[ωB97M-V//r²SCAN+rVV10] (01-12) surface of InF3, reaction In* + 3 F* + 3 HI(g) → In vacancy + InI3(g) + 3 HF(g) at a top In atom (originally bonded to 6 F), lateral cell area of 1.17 nm² (remark: r2SCAN+rVV10 missed its lab check on which materials etch): overall reaction energy per atom removed = 1.97 eV
[ωB97M-V//r²SCAN+rVV10] fluorinated monoclinic HfO2(-111), with 18.3 F per nm², reaction Hf* + 4 F* + PMe3(g) → Hf vacancy + HfF4(PMe3)(g) at a top Hf atom (originally bonded to already come out onto the surface, 6.3 Å from its site, and has 6 F), in a rebuilt form of the surface, 1.31 nm² cell (remark: not checked against measurements; the surface has many rebuilt forms, and lower ones may exist; the surface is metastable, as it has a lower form): overall reaction energy per atom removed = 2.02 eV
[r²SCAN+rVV10] AlF3(s) in R-3c, etch reaction AlF3(s) + 3 HBr(g) → AlBr3(g) + 3 HF(g): overall reaction energy per atom removed = 4.10 eV
[RPBE//r²SCAN+rVV10] (001) surface of SnF4, reaction Sn* + 4 F* + 4 Hacac(g) → Sn vacancy + Sn(acac)4(g) + 4 HF(g) at a top Sn atom (originally bonded to 6 F), lateral cell area of 1.65 nm² (remark: r2SCAN+rVV10 missed its lab check on which materials etch): overall reaction energy per atom removed = 3.62 eV
[r²SCAN+rVV10] (0001) surface of LaF3, reaction La* + 3 F* + 3 CH3COOH(g) → La vacancy + La(CH3COO)3(g) + 3 HF(g) at a top La atom (originally bonded to 9 F), lateral cell area of 1.33 nm² (remark: this method missed its lab check on which materials etch): overall reaction energy per atom removed = 6.02 eV
[ωB97M-V//r²SCAN+rVV10] F-terminated m-HfO2(-111) (18.3 F nm⁻²), reaction Hf* + 4 F* + 4 SiBr4(g) → Hf vacancy + HfBr4(g) + 4 SiFBr3(g) at a top Hf atom (originally bonded to already come out onto the surface, 6.3 Å from its site, and has 6 F), on a reconstructed surface, cell area 1.31 nm² (remark: r2SCAN+rVV10 missed its lab check on which materials etch; the surface has many rebuilt forms, and lower ones may exist; the surface is metastable, as it has a lower form): overall reaction energy per atom removed = 1.58 eV
[rev-vdW-DF2//r²SCAN+rVV10] bare CoO(100), reaction Co* + 2 Hhfac(g) → Co vacancy holding 2 H + Co(hfac)2(g) at a top Co atom (originally bonded to 5 O), 1.42 nm² cell (remark: r2SCAN+rVV10 missed its lab check on which materials etch; a structure isn't fully relaxed; another spin state is close in energy; its electronic state is in doubt): overall reaction energy per atom removed = -1.15 eV
[RPBE//r²SCAN+rVV10] bulk NiO in Fm-3m, etch reaction NiO(s) + 2 CH3COOH(g) → Ni(CH3COO)2(g) + H2O(g) (remark: only r2SCAN+rVV10 has a lab check's verdict; a structure isn't fully relaxed; another spin state is close in energy): overall reaction energy per atom removed = -0.01 eV
[rev-vdW-DF2//r²SCAN+rVV10] bulk MgO in Fm-3m, etch reaction MgO(s) + 2 CH3OH(g) → Mg(OCH3)2(g) + H2O(g) (remark: only r2SCAN+rVV10 has a lab check's verdict): overall reaction energy per atom removed = 2.92 eV
[ωB97M-V//r²SCAN+rVV10] amorphous HfF4, reaction Hf* + 4 F* + 2 Sn(acac)2(g) → Hf vacancy + HfF2(acac)2(g) + 2 SnF(acac)(g) at a top Hf atom (originally bonded to 6 F), 1.39 nm² cell (remark: r2SCAN+rVV10 missed its lab check on which materials etch; one site of one small amorphous model): overall reaction energy per atom removed = 2.00 eV
[ωB97M-V//r²SCAN+rVV10] (100) surface of HfF4, reaction Hf* + 4 F* + 2 CH3OH(g) → Hf vacancy + HfF2(OCH3)2(g) + 2 HF(g) at a top Hf atom (originally bonded to 6 F), lateral cell area of 1.52 nm² (remark: r2SCAN+rVV10 missed its lab check on which materials etch): overall reaction energy per atom removed = 4.44 eV
[RPBE//r²SCAN+rVV10] amorphous HfOF2, reaction Hf* + 4 F* + 2 HCl(g) → Hf vacancy + HfF2Cl2(g) + 2 HF(g) at a top Hf atom (originally bonded to 6 F), lateral cell area of 1.39 nm² (remark: r2SCAN+rVV10 missed its lab check on which materials etch; one site of one small amorphous model): overall reaction energy per atom removed = 1.19 eV
[rev-vdW-DF2//r²SCAN+rVV10] CoCl2(10-14) with an extra CoCl2 formula unit, reaction Co* + 2 Cl* + pyridine(g) → CoCl2(py)(g) (py = pyridine) at the added Co atom (originally bonded to 4 Cl), lateral cell area of 1.49 nm² (remark: not checked against measurements): overall reaction energy per atom removed = -0.06 eV
[ωB97M-V//r²SCAN+rVV10] fluorinated α-Al2O3(0001), with 10.2 F per nm², reaction Al* + 3 F* + 2 H(Me2amd)(g) → Al vacancy + AlF(Me2amd)2(g) + 2 HF(g) (Me2amd = N,N'-dimethylacetamidinate) at a top Al atom (originally bonded to 3 F and 3 O), in a rebuilt form of the surface, 1.37 nm² cell (remark: r2SCAN+rVV10 missed its lab check on which materials etch; the starting site has a lower form; the surface has many rebuilt forms, and lower ones may exist): overall reaction energy per atom removed = 4.80 eV
[r²SCAN+rVV10] adatom on Co(0001), reaction Co* + CH3COOH(g) → Co(CH3COO)(g) + 0.5 H2(g) at the added Co atom (originally bonded to 3 Co), lateral cell area of 1.31 nm² (remark: not checked against measurements; its electronic state is in doubt): overall reaction energy per atom removed = 2.75 eV
[rev-vdW-DF2//r²SCAN+rVV10] LiF(s) in Fm-3m, etch reaction LiF(s) + HI(g) → LiI(g) + HF(g) (remark: only r2SCAN+rVV10 has a lab check's verdict): overall reaction energy per atom removed = 2.37 eV